Relaxed structures from a DFT study of Fe at the coincidence interface of Cu(111) with Ru(0001)

They can include metastable forms and reference structures, such as a clean host or a free molecule. Learned potentials proposed many of the starting structures, and made any amorphous part.

A periodic cell (Cu90FeRu48, net moment 3.2 μB), relaxed in r2SCAN with the first 25 atoms held:
139
Lattice="8.8487 2.1895 0 -6.3205 6.5684 0 0 0 23.3596" pbc="T T T"
Ru 1.865 1.82 19.224
Ru -0.64 2.51 19.224
Ru 6.286 2.876 19.211
Ru 3.736 3.631 19.201
Ru 1.248 4.398 19.211
Ru -1.245 5.075 19.206
Ru 5.706 5.415 19.201
Ru -3.764 5.81 19.211
Ru 3.176 6.228 19.201
Ru -6.305 6.564 19.224
Ru 0.625 6.946 19.206
Ru -1.931 7.631 19.206
Cu 0.414 1.442 21.442
Cu 3.009 1.428 21.478
Cu 5.542 1.465 21.459
Cu 1.751 3.516 21.503
Cu -0.872 3.696 21.478
Cu 6.797 3.752 21.503
Cu 0.398 5.747 21.459
Cu -4.779 5.815 21.503
Cu -2.171 5.871 21.459
Cu 1.633 7.959 21.478
Cu 4.341 3.645 21.597
Cu -3.459 3.742 21.597
Cu 2.886 5.696 21.597
Cu 1.686 0.737 0.176
Cu -2.118 2.923 0.223
Cu 0.395 2.897 0.176
Cu 2.966 2.901 0.223
Cu 5.526 2.894 0.234
Cu 8.02 2.888 0.176
Cu -3.392 5.143 0.234
Cu -0.875 5.102 0.192
Cu 1.647 5.054 0.235
Cu -2.09 7.303 0.192
Cu 0.424 7.255 0.192
Cu 2.933 7.267 0.223
Cu 4.21 5.093 0.28
Cu -0.845 2.161 2.26
Cu 1.677 2.183 2.26
Cu 4.224 2.18 2.275
Cu 6.763 2.159 2.269
Cu -2.115 4.368 2.276
Cu 0.4 4.354 2.271
Cu 2.942 4.361 2.297
Cu 5.485 4.358 2.296
Cu 1.688 6.543 2.276
Cu -5.884 6.557 2.26
Cu -3.365 6.577 2.27
Cu -0.84 6.553 2.259
Cu 4.217 6.562 2.297
Cu 0.43 1.445 4.334
Cu 5.489 1.443 4.324
Cu 2.95 1.459 4.328
Cu -3.362 3.63 4.349
Cu -0.843 3.62 4.33
Cu 1.68 3.638 4.341
Cu 4.217 3.635 4.348
Cu 6.754 3.621 4.34
Cu -4.617 5.833 4.34
Cu -2.099 5.825 4.326
Cu 0.427 5.822 4.326
Cu 2.96 5.827 4.349
Cu 1.71 8.013 4.327
Cu 1.701 0.726 6.407
Cu -2.096 2.878 6.405
Cu 0.426 2.899 6.409
Cu 2.942 2.92 6.403
Cu 5.482 2.898 6.398
Cu 8.031 2.9 6.407
Cu -3.345 5.087 6.398
Cu -0.827 5.08 6.376
Cu 1.698 5.106 6.4
Cu 4.226 5.093 6.414
Cu -2.104 7.289 6.374
Cu 0.449 7.292 6.374
Cu 2.988 7.294 6.404
Cu 4.173 2.186 8.44
Cu 6.745 2.195 8.448
Cu -2.069 4.307 8.446
Cu -3.357 6.527 8.449
Fe -0.821 6.554 8.403
Cu 1.745 6.598 8.444
Cu -0.821 2.16 8.498
Cu 1.689 2.179 8.495
Cu 5.472 4.344 8.482
Cu 0.464 4.369 8.455
Cu 2.961 4.393 8.483
Cu 4.261 6.542 8.482
Cu -5.866 6.563 8.495
Cu 5.372 1.451 10.436
Cu -2.011 5.714 10.444
Cu 0.515 5.94 10.448
Cu 2.911 1.315 10.529
Cu -0.684 3.647 10.539
Cu 1.63 8.133 10.533
Cu 0.44 1.445 10.594
Cu -3.3 3.588 10.577
Cu 4.16 3.614 10.572
Cu 1.755 3.667 10.558
Cu 6.698 3.664 10.557
Cu -4.601 5.759 10.557
Cu 2.991 5.893 10.578
Ru 1.472 0.365 12.812
Ru 3.394 2.191 12.826
Ru 0.818 2.882 12.812
Ru 7.819 3.244 12.812
Ru -1.721 3.632 12.827
Ru 5.293 4.002 12.827
Ru 2.735 4.69 12.827
Ru 0.182 5.409 12.838
Ru -2.346 6.217 12.839
Ru 4.607 6.557 12.829
Ru 2.112 7.236 12.826
Ru -0.38 8.001 12.839
Ru 1.893 1.807 14.939
Ru -0.642 2.53 14.94
Ru 6.317 2.898 14.934
Ru 1.26 4.354 14.935
Ru -1.279 5.084 14.924
Ru -3.8 5.816 14.936
Ru 0.634 6.904 14.925
Ru -1.898 7.65 14.922
Ru 2.527 8.73 14.941
Ru 3.789 3.634 14.958
Ru 5.676 5.449 14.958
Ru 3.161 6.175 14.96
Ru 3.364 2.167 17.099
Ru 0.834 2.903 17.097
Ru 7.787 3.258 17.098
Ru -1.688 3.627 17.099
Ru 5.258 3.984 17.116
Ru 2.728 4.73 17.115
Ru 0.2 5.458 17.076
Ru -2.316 6.185 17.078
Ru 4.638 6.549 17.116
Ru -4.845 6.914 17.099
Ru 2.1 7.28 17.099
Ru -0.429 8 17.078

A slab (Cu90FeRu48, net moment 3.2 μB), relaxed in r2SCAN with the first 25 atoms held:
139
Lattice="8.8487 2.1895 0 -6.3205 6.5684 0 0 0 34.05" pbc="T T F"
Ru 1.866 1.82 12.896
Ru -0.639 2.51 12.896
Ru 6.286 2.876 12.884
Ru 3.737 3.631 12.874
Ru 1.248 4.398 12.884
Ru -1.245 5.075 12.879
Ru 5.706 5.415 12.874
Ru -3.764 5.81 12.884
Ru 3.176 6.228 12.874
Ru -6.305 6.564 12.896
Ru 0.625 6.947 12.879
Ru -1.93 7.631 12.879
Cu 0.414 1.442 15.114
Cu 5.542 1.466 15.132
Cu 0.399 5.747 15.132
Cu -2.17 5.871 15.132
Cu 3.009 1.429 15.15
Cu 1.751 3.516 15.176
Cu -0.872 3.696 15.15
Cu 6.798 3.752 15.176
Cu -4.779 5.815 15.176
Cu 1.633 7.959 15.15
Cu 4.342 3.646 15.269
Cu -3.458 3.742 15.269
Cu 2.887 5.697 15.269
Ru 3.356 2.173 6.507
Ru 0.827 2.9 6.508
Ru 7.785 3.262 6.507
Ru -1.699 3.626 6.508
Ru 5.254 3.994 6.51
Ru 2.727 4.725 6.51
Ru 0.198 5.454 6.505
Ru -2.33 6.185 6.505
Ru 4.624 6.549 6.51
Ru -4.857 6.917 6.508
Ru 2.098 7.28 6.507
Ru -0.433 8.009 6.505
Ru 1.885 1.807 8.613
Ru -0.643 2.534 8.612
Ru 6.309 2.902 8.607
Ru 3.78 3.632 8.605
Ru 1.255 4.361 8.606
Ru -1.275 5.087 8.599
Ru 5.677 5.453 8.605
Ru -3.803 5.818 8.606
Ru 3.152 6.185 8.604
Ru 0.624 6.916 8.599
Ru -1.909 7.646 8.599
Ru 2.519 8.74 8.612
Ru 3.361 2.171 10.775
Ru 0.832 2.907 10.78
Ru 7.785 3.262 10.781
Ru -1.691 3.63 10.775
Ru 5.255 3.989 10.788
Ru 2.728 4.734 10.787
Ru 0.201 5.462 10.753
Ru -2.318 6.185 10.753
Ru 4.636 6.549 10.787
Ru -4.848 6.915 10.78
Ru 2.1 7.283 10.775
Ru -0.433 8.005 10.754
Cu 1.68 0.729 17.212
Cu 0.393 2.889 17.213
Cu 8.015 2.883 17.214
Cu -0.878 5.095 17.229
Cu 0.419 7.249 17.229
Cu -2.094 7.296 17.23
Cu -2.122 2.916 17.258
Cu 2.962 2.894 17.258
Cu 5.52 2.888 17.27
Cu 1.644 5.047 17.27
Cu -3.395 5.136 17.27
Cu 4.206 5.087 17.316
Cu 2.929 7.259 17.257
Cu -0.855 2.153 19.299
Cu 1.67 2.17 19.299
Cu 4.213 2.168 19.317
Cu 6.749 2.15 19.311
Cu 0.392 4.344 19.309
Cu 5.475 4.348 19.334
Cu -2.125 4.357 19.315
Cu 2.933 4.35 19.332
Cu -5.9 6.542 19.298
Cu -0.853 6.542 19.304
Cu 1.676 6.532 19.315
Cu -3.38 6.565 19.309
Cu 4.207 6.551 19.332
Cu 0.408 1.425 21.366
Cu 2.935 1.435 21.377
Cu 5.467 1.426 21.377
Cu -3.383 3.617 21.388
Cu -0.862 3.612 21.373
Cu 1.666 3.616 21.377
Cu 4.2 3.617 21.389
Cu 6.732 3.611 21.381
Cu -4.645 5.812 21.382
Cu -2.123 5.81 21.372
Cu 0.406 5.804 21.373
Cu 2.938 5.807 21.384
Cu 1.678 7.992 21.377
Cu 1.669 0.699 23.441
Cu -2.122 2.885 23.447
Cu 0.403 2.883 23.439
Cu 2.931 2.887 23.447
Cu 5.463 2.884 23.444
Cu 7.991 2.884 23.441
Cu -3.386 5.077 23.445
Cu -0.86 5.075 23.438
Cu 1.669 5.074 23.442
Cu 4.199 5.075 23.45
Cu -2.123 7.266 23.441
Cu 0.407 7.262 23.442
Cu 2.935 7.265 23.445
Cu -0.861 2.143 25.508
Cu 1.672 2.15 25.508
Cu 6.721 2.146 25.499
Cu 4.194 2.152 25.5
Cu -2.13 4.332 25.508
Fe 0.401 4.337 25.542
Cu 2.935 4.343 25.511
Cu 5.462 4.336 25.503
Cu -5.915 6.531 25.5
Cu -3.388 6.526 25.499
Cu -0.866 6.527 25.506
Cu 1.664 6.533 25.508
Cu 4.193 6.529 25.503
Cu 0.402 1.413 27.549
Cu 2.934 1.414 27.544
Cu 5.458 1.42 27.545
Cu -3.394 3.604 27.546
Cu 4.2 3.604 27.549
Cu 6.719 3.602 27.548
Cu -4.653 5.796 27.542
Cu -2.128 5.797 27.547
Cu 1.668 7.989 27.544
Cu -0.866 3.603 27.582
Cu 1.67 3.603 27.582
Cu 0.403 5.8 27.581
Cu 2.934 5.797 27.55

A slab (Cu90FeRu48, net moment 3.1 μB), relaxed in r2SCAN with the first 25 atoms held:
139
Lattice="8.8487 2.1895 0 -6.3205 6.5684 0 0 0 34.05" pbc="T T F"
Ru 1.866 1.82 12.896
Ru -0.639 2.51 12.896
Ru 6.286 2.876 12.884
Ru 3.737 3.631 12.874
Ru 1.248 4.398 12.884
Ru -1.245 5.075 12.879
Ru 5.706 5.415 12.874
Ru -3.764 5.81 12.884
Ru 3.176 6.228 12.874
Ru -6.305 6.564 12.896
Ru 0.625 6.947 12.879
Ru -1.93 7.631 12.879
Cu 0.414 1.442 15.114
Cu 5.542 1.466 15.132
Cu 0.399 5.747 15.132
Cu -2.17 5.871 15.132
Cu 3.009 1.429 15.15
Cu 1.751 3.516 15.176
Cu -0.872 3.696 15.15
Cu 6.798 3.752 15.176
Cu -4.779 5.815 15.176
Cu 1.633 7.959 15.15
Cu 4.342 3.646 15.269
Cu -3.458 3.742 15.269
Cu 2.887 5.697 15.269
Ru 3.356 2.174 6.508
Ru 0.827 2.9 6.508
Ru 7.785 3.263 6.507
Ru -1.699 3.627 6.508
Ru 5.254 3.995 6.511
Ru 2.726 4.726 6.51
Ru 0.198 5.454 6.505
Ru -2.33 6.185 6.505
Ru 4.624 6.549 6.51
Ru -4.857 6.917 6.508
Ru 2.098 7.28 6.508
Ru -0.433 8.009 6.505
Ru 1.884 1.807 8.613
Ru -0.643 2.535 8.613
Ru 6.309 2.902 8.607
Ru 3.78 3.632 8.605
Ru 1.255 4.361 8.607
Ru -1.275 5.088 8.6
Ru 5.677 5.453 8.605
Ru -3.803 5.819 8.606
Ru 3.152 6.186 8.604
Ru 0.624 6.916 8.599
Ru -1.909 7.646 8.599
Ru 2.519 8.741 8.612
Ru 3.361 2.171 10.775
Ru 0.833 2.907 10.781
Ru 7.785 3.262 10.781
Ru -1.691 3.63 10.775
Ru 5.255 3.989 10.788
Ru 2.728 4.734 10.787
Ru 0.201 5.462 10.753
Ru -2.319 6.185 10.753
Ru 4.636 6.55 10.787
Ru -4.848 6.915 10.78
Ru 2.1 7.283 10.775
Ru -0.432 8.005 10.754
Cu 1.681 0.729 17.213
Cu 0.393 2.889 17.213
Cu 8.015 2.883 17.213
Cu -0.877 5.095 17.229
Cu 0.42 7.249 17.229
Cu -2.094 7.296 17.229
Cu -2.121 2.916 17.257
Cu 2.961 2.893 17.257
Cu 5.521 2.888 17.27
Cu 1.644 5.048 17.27
Cu -3.395 5.136 17.271
Cu 4.206 5.087 17.315
Cu 2.929 7.26 17.257
Cu -0.855 2.154 19.3
Cu 1.67 2.17 19.299
Cu 4.213 2.168 19.315
Cu 6.75 2.15 19.31
Cu 0.392 4.344 19.309
Cu 2.932 4.348 19.331
Cu 5.476 4.348 19.332
Cu -2.125 4.358 19.316
Cu -5.9 6.544 19.3
Cu -0.852 6.542 19.304
Cu 1.676 6.532 19.315
Cu -3.378 6.564 19.31
Cu 4.204 6.551 19.331
Cu 0.409 1.426 21.371
Cu 2.936 1.433 21.376
Cu 5.468 1.426 21.375
Cu -3.385 3.618 21.384
Cu -0.86 3.612 21.376
Cu 1.666 3.615 21.379
Cu 4.203 3.617 21.383
Cu 6.733 3.611 21.379
Cu -4.645 5.812 21.38
Cu -2.12 5.809 21.376
Cu 0.406 5.804 21.375
Cu 2.937 5.804 21.384
Cu 1.679 7.993 21.376
Cu 1.67 0.698 23.442
Cu -2.125 2.885 23.441
Cu 0.404 2.883 23.442
Cu 2.935 2.887 23.441
Cu 5.464 2.885 23.442
Cu 7.992 2.884 23.442
Cu -3.387 5.076 23.442
Cu -0.86 5.074 23.441
Cu 1.668 5.073 23.442
Cu 4.198 5.075 23.445
Cu -2.122 7.266 23.441
Cu 0.407 7.262 23.441
Cu 2.935 7.261 23.441
Cu -0.864 2.149 25.502
Cu 1.669 2.15 25.502
Cu 4.199 2.149 25.499
Cu 6.725 2.148 25.498
Cu -2.128 4.34 25.499
Cu 0.402 4.336 25.498
Cu 2.932 4.34 25.5
Cu 5.457 4.337 25.501
Cu -5.917 6.524 25.502
Cu -3.39 6.529 25.498
Cu -0.861 6.527 25.502
Cu 1.666 6.523 25.499
Cu 4.197 6.525 25.501
Cu 2.947 1.417 27.546
Cu 5.465 1.415 27.545
Cu -3.385 3.596 27.545
Cu -0.87 3.618 27.546
Cu 1.666 3.624 27.548
Cu 4.186 3.606 27.546
Cu 6.709 3.595 27.549
Cu -4.636 5.786 27.547
Cu -2.127 5.8 27.544
Cu 0.4 5.791 27.545
Cu 2.937 5.802 27.545
Cu 1.661 7.97 27.545
Fe 0.404 1.416 27.569

A slab (Cu91FeRu48, net moment 3.6 μB), relaxed in r2SCAN with the first 25 atoms held:
140
Lattice="8.8487 2.1895 0 -6.3205 6.5684 0 0 0 34.05" pbc="T T F"
Ru 1.866 1.82 12.896
Ru -0.639 2.51 12.896
Ru 6.286 2.876 12.884
Ru 3.737 3.631 12.874
Ru 1.248 4.398 12.884
Ru -1.245 5.075 12.879
Ru 5.706 5.415 12.874
Ru -3.764 5.81 12.884
Ru 3.176 6.228 12.874
Ru -6.305 6.564 12.896
Ru 0.625 6.947 12.879
Ru -1.93 7.631 12.879
Cu 0.414 1.442 15.114
Cu 5.542 1.466 15.132
Cu 0.399 5.747 15.132
Cu -2.17 5.871 15.132
Cu 3.009 1.429 15.15
Cu 1.751 3.516 15.176
Cu -0.872 3.696 15.15
Cu 6.798 3.752 15.176
Cu -4.779 5.815 15.176
Cu 1.633 7.959 15.15
Cu 4.342 3.646 15.269
Cu -3.458 3.742 15.269
Cu 2.887 5.697 15.269
Fe 2.515 8.742 4.628
Ru 3.36 2.171 6.509
Ru 0.829 2.904 6.501
Ru 7.749 3.303 6.474
Ru -1.702 3.626 6.508
Ru 5.257 3.999 6.511
Ru 2.724 4.725 6.512
Ru 0.203 5.451 6.505
Ru -2.327 6.19 6.506
Ru 4.628 6.548 6.503
Ru -4.803 6.93 6.471
Ru 2.084 7.228 6.473
Ru -0.436 8.009 6.499
Ru 1.886 1.812 8.619
Ru -0.641 2.539 8.62
Ru 6.305 2.901 8.614
Ru 3.78 3.632 8.604
Ru 1.255 4.36 8.601
Ru -1.274 5.088 8.597
Ru 5.677 5.454 8.599
Ru -3.8 5.816 8.612
Ru 3.156 6.184 8.612
Ru 0.622 6.916 8.605
Ru -1.907 7.647 8.594
Ru 2.52 8.74 8.613
Ru 3.363 2.171 10.773
Ru 0.833 2.906 10.786
Ru 7.784 3.263 10.773
Ru -1.692 3.631 10.773
Ru 5.255 3.991 10.786
Ru 2.727 4.734 10.786
Ru 0.202 5.461 10.751
Ru -2.317 6.186 10.75
Ru 4.636 6.551 10.793
Ru -4.846 6.916 10.772
Ru 2.1 7.282 10.767
Ru -0.431 8.005 10.759
Cu 1.682 0.729 17.213
Cu 0.393 2.889 17.213
Cu 8.016 2.883 17.212
Cu -0.877 5.095 17.23
Cu 0.42 7.249 17.229
Cu -2.094 7.296 17.229
Cu -2.122 2.916 17.258
Cu 2.962 2.894 17.258
Cu 5.521 2.888 17.27
Cu 1.644 5.048 17.27
Cu -3.395 5.136 17.271
Cu 4.206 5.087 17.315
Cu 2.929 7.26 17.257
Cu -0.855 2.154 19.299
Cu 1.67 2.17 19.299
Cu 4.213 2.168 19.316
Cu 6.75 2.15 19.31
Cu 0.392 4.344 19.309
Cu 2.933 4.35 19.332
Cu 5.475 4.348 19.333
Cu -2.125 4.358 19.316
Cu -5.899 6.544 19.299
Cu -0.852 6.542 19.304
Cu 1.676 6.532 19.315
Cu -3.378 6.564 19.311
Cu 4.205 6.55 19.333
Cu 0.409 1.427 21.369
Cu 2.936 1.434 21.376
Cu 5.468 1.427 21.375
Cu -3.383 3.617 21.387
Cu -0.86 3.612 21.375
Cu 1.666 3.616 21.379
Cu 4.201 3.617 21.387
Cu 6.733 3.611 21.379
Cu -4.645 5.812 21.38
Cu -2.12 5.809 21.375
Cu 0.406 5.804 21.375
Cu 2.937 5.807 21.387
Cu 1.679 7.993 21.375
Cu 1.67 0.698 23.44
Cu -2.122 2.884 23.444
Cu 0.404 2.884 23.44
Cu 2.932 2.887 23.444
Cu 5.463 2.885 23.444
Cu 7.992 2.884 23.441
Cu -3.386 5.076 23.444
Cu -0.86 5.074 23.439
Cu 1.668 5.075 23.443
Cu 4.198 5.075 23.448
Cu -2.123 7.266 23.439
Cu 0.407 7.264 23.439
Cu 2.935 7.266 23.445
Cu -0.861 2.147 25.5
Cu 1.666 2.148 25.5
Cu 4.195 2.148 25.499
Cu 6.724 2.148 25.499
Cu -2.125 4.337 25.5
Cu 0.402 4.337 25.498
Cu 2.93 4.338 25.502
Cu 5.459 4.337 25.502
Cu -5.917 6.527 25.5
Cu -3.389 6.528 25.499
Cu -0.861 6.527 25.497
Cu 1.667 6.527 25.5
Cu 4.196 6.527 25.502
Cu 0.403 1.415 27.542
Cu 2.931 1.415 27.541
Cu 5.46 1.415 27.54
Cu -3.389 3.605 27.544
Cu -0.861 3.605 27.542
Cu 1.666 3.605 27.542
Cu 4.195 3.604 27.543
Cu 6.723 3.604 27.543
Cu -4.653 5.795 27.542
Cu -2.125 5.794 27.54
Cu 0.403 5.794 27.54
Cu 2.931 5.794 27.543
Cu 1.667 7.984 27.542

A slab (Cu91FeRu48, net moment 3.6 μB), relaxed in r2SCAN with the first 25 atoms held:
140
Lattice="8.8487 2.1895 0 -6.3205 6.5684 0 0 0 34.05" pbc="T T F"
Ru 1.866 1.82 12.896
Ru -0.639 2.51 12.896
Ru 6.286 2.876 12.884
Ru 3.737 3.631 12.874
Ru 1.248 4.398 12.884
Ru -1.245 5.075 12.879
Ru 5.706 5.415 12.874
Ru -3.764 5.81 12.884
Ru 3.176 6.228 12.874
Ru -6.305 6.564 12.896
Ru 0.625 6.947 12.879
Ru -1.93 7.631 12.879
Cu 0.414 1.442 15.114
Cu 5.542 1.466 15.132
Cu 0.399 5.747 15.132
Cu -2.17 5.871 15.132
Cu 3.009 1.429 15.15
Cu 1.751 3.516 15.176
Cu -0.872 3.696 15.15
Cu 6.798 3.752 15.176
Cu -4.779 5.815 15.176
Cu 1.633 7.959 15.15
Cu 4.342 3.646 15.269
Cu -3.458 3.742 15.269
Cu 2.887 5.697 15.269
Fe 0.406 1.439 4.583
Ru 3.357 2.174 6.495
Ru 0.837 2.935 6.474
Ru 7.751 3.253 6.476
Ru -1.698 3.627 6.494
Ru 5.254 3.992 6.512
Ru 2.726 4.729 6.512
Ru 0.202 5.456 6.506
Ru -2.329 6.182 6.508
Ru 4.628 6.55 6.512
Ru -4.83 6.892 6.474
Ru 2.1 7.28 6.493
Ru -0.435 8.011 6.507
Ru 1.886 1.808 8.618
Ru -0.644 2.536 8.619
Ru 6.298 2.9 8.631
Ru 3.778 3.633 8.595
Ru 1.259 4.372 8.63
Ru -1.272 5.087 8.59
Ru 5.678 5.451 8.594
Ru -3.795 5.81 8.63
Ru 3.154 6.188 8.595
Ru 0.624 6.919 8.588
Ru -1.911 7.645 8.59
Ru 2.52 8.739 8.618
Ru 3.362 2.171 10.771
Ru 0.833 2.907 10.774
Ru 7.784 3.262 10.775
Ru -1.692 3.631 10.771
Ru 5.253 3.992 10.79
Ru 2.731 4.734 10.789
Ru 0.198 5.464 10.754
Ru -2.316 6.186 10.754
Ru 4.635 6.547 10.789
Ru -4.847 6.915 10.774
Ru 2.099 7.281 10.771
Ru -0.432 8.002 10.755
Cu 1.682 0.73 17.213
Cu 0.393 2.89 17.213
Cu 8.016 2.883 17.212
Cu -0.877 5.096 17.23
Cu 0.42 7.249 17.23
Cu -2.093 7.296 17.229
Cu -2.121 2.917 17.258
Cu 2.962 2.894 17.257
Cu 5.521 2.888 17.27
Cu 1.644 5.048 17.27
Cu -3.395 5.136 17.271
Cu 4.206 5.087 17.315
Cu 2.93 7.26 17.258
Cu -0.855 2.155 19.299
Cu 1.67 2.171 19.299
Cu 4.213 2.169 19.316
Cu 6.751 2.151 19.31
Cu 0.392 4.345 19.309
Cu 5.475 4.348 19.333
Cu -2.124 4.358 19.316
Cu 2.933 4.35 19.332
Cu -5.899 6.545 19.299
Cu -0.852 6.543 19.304
Cu 1.676 6.533 19.315
Cu -3.377 6.565 19.31
Cu 4.205 6.551 19.333
Cu 0.409 1.428 21.369
Cu 2.936 1.435 21.376
Cu 5.468 1.428 21.375
Cu -3.383 3.617 21.387
Cu -0.86 3.613 21.375
Cu 1.667 3.617 21.379
Cu 4.201 3.618 21.387
Cu 6.733 3.612 21.379
Cu -4.644 5.813 21.38
Cu -2.12 5.81 21.375
Cu 0.407 5.805 21.375
Cu 2.937 5.807 21.387
Cu 1.68 7.994 21.375
Cu 1.67 0.699 23.44
Cu -2.122 2.885 23.445
Cu 0.404 2.885 23.44
Cu 2.933 2.888 23.444
Cu 5.463 2.886 23.444
Cu 7.992 2.885 23.441
Cu -3.386 5.077 23.444
Cu -0.859 5.075 23.439
Cu 1.668 5.076 23.443
Cu 4.198 5.076 23.448
Cu -2.122 7.267 23.439
Cu 0.407 7.265 23.439
Cu 2.936 7.266 23.444
Cu -0.861 2.148 25.5
Cu 1.667 2.149 25.5
Cu 4.195 2.149 25.499
Cu 6.725 2.149 25.499
Cu -2.125 4.338 25.5
Cu 0.402 4.338 25.499
Cu 2.931 4.339 25.502
Cu 5.46 4.338 25.502
Cu -5.916 6.528 25.5
Cu -3.389 6.529 25.499
Cu -0.861 6.528 25.497
Cu 1.668 6.528 25.5
Cu 4.196 6.528 25.502
Cu 0.403 1.416 27.542
Cu 2.931 1.417 27.541
Cu 5.46 1.416 27.54
Cu -3.388 3.606 27.544
Cu -0.861 3.606 27.542
Cu 1.667 3.606 27.542
Cu 4.196 3.606 27.543
Cu 6.724 3.605 27.543
Cu -4.653 5.796 27.542
Cu -2.124 5.795 27.54
Cu 0.403 5.795 27.54
Cu 2.931 5.796 27.543
Cu 1.668 7.985 27.541
